## yttrium fluoride(10-11) surface (space group P-3c1), terminated by F over a half layer of F, a half layer of F and Y
r²SCAN results
position of filled surface states above the valence band edge: 0.40 eV
offset of the empty surface band minimum below the bulk CBM: 0.33 eV
direction-averaged surface stress (tensile positive): 1.4 N/m

## wurtzite beryllium selenide, Cu_{i} defect
r2SCAN with HSE06 band edges results
zero-phonon line (ZPL) for hole capture at q = 0: 3.03 eV
lattice relaxation energy for hole capture by the 0 charge state: 0.37 eV
average phonon energy for hole capture in charge state 0: 52 meV
lower limit of the Huang-Rhys parameter for hole capture at q = 0: 7.1
classical barrier for nonradiative hole capture in charge state 0: 4.82 eV
vertical emission energy for radiative hole capture by the 0 state: 2.66 eV

## Ge3O4(110) surface (space group Pbam), terminated by Ge over O, from the bulk band edges
HSE results
conduction band minimum below the vacuum level: 3.18 eV

## LaNb7O12 (space group P21/c), V_{Nb} defect, Wyckoff position 4e at (0.16, 0.13, 0.62)
HSE results
E(-1/-2) - E_VBM: 0.86 eV
E_CBM - E(-1/-2): 0.34 eV
E(-2/-3) - E_VBM: 1.05 eV
E_CBM - E(-2/-3): 0.15 eV

## Bi0.75Eu0.25VO4 (space group I41/amd), random solid solution
r²SCAN results
atomic volume: 14.2 Å³/atom

## Zr7P4 (space group C2/m), (100) surface, ending in Zr over Zr and ZrP
r²SCAN results
direction-averaged surface stress (tensile positive): 2.9 N/m

## sapphire (alumina), nearest-neighbor Zr_{Al}–Si_{Al} pair
HSE results
remark: some electrons of Si_Al–Zr_Al(-3) may be the host's own; some electrons of Si_Al–Zr_Al(-4) may be the host's own
E(-3/-4) - E_VBM: 7.73 eV
E_CBM - E(-3/-4): 0.38 eV

## Sn6SiO8(100) surface (space group F-43m), terminated by 2 O over Sn and, on the other side, terminated by 2 O over 4 Sn
r²SCAN results
averaged surface energy E_surf: 0.72 J/m²
position of filled surface states above the valence band edge: 0.48 eV
offset of the empty surface band minimum below the bulk CBM: 0.71 eV
mean tensile surface stress averaged over in-plane directions: 0.4 N/m

## tellurium dioxide (space group C2/c), H_{i} defect
r2SCAN+rVV10 with HSE06 band edges results
zero-phonon line (ZPL) for hole capture at q = 0: 2.63 eV
lattice relaxation energy for hole capture by the 0 charge state: 1.39 eV
average phonon energy for hole capture in charge state 0: 44 meV
lower limit of the Huang-Rhys parameter for hole capture at q = 0: 31.8
classical barrier for nonradiative hole capture in charge state 0: 0.28 eV
vertical emission energy for radiative hole capture by the 0 state: 1.24 eV

## Ba2MnS3(100) surface (space group Pnma), terminated by Ba over S (out of MnS), Ba, S, Mn (out of MnS) and S, from the bulk band edges
HSE results
ionisation energy: 3.04 eV

## La3ZrSb5(0001) surface (space group P63/mcm), terminated by ZrSb (out of ZrSb2) over La3Sb3
r2SCAN+rVV10 results
E_vac − E_F: 3.34 eV

## TiCr2(311) surface (space group Fd-3m), terminated by a half layer of Cr over Ti
r²SCAN results
direction-averaged surface stress (tensile positive): 2.5 N/m

## SrW0.35Mo0.65O4 (space group I41/a), random solid solution
r²SCAN results
E_form: -2.81 eV per atom

## Ba(AsF6)F (space group P-1), V_{F} defect, most favourable growth environment for this defect, position 2i, (x, y, z) = (0.29, 0.58, 0.6)
r2SCAN with HSE06 band edges results
remark: further charges may be stable
E_form (E_F at midgap): 0.15 eV

## full-Heusler Co2MnSi, isolated As impurity
r²SCAN results
remark: it replaces Si
dissolution enthalpy under solute-saturated conditions: 0.16 eV
ΔV on adding the solute: 3.3 Å³ per solute atom

## kieserite-type ZnSeO4·H2O(111) surface, terminated by H over H, O, O and O, from the bulk band edges
HSE results
conduction band minimum below the vacuum level: 3.84 eV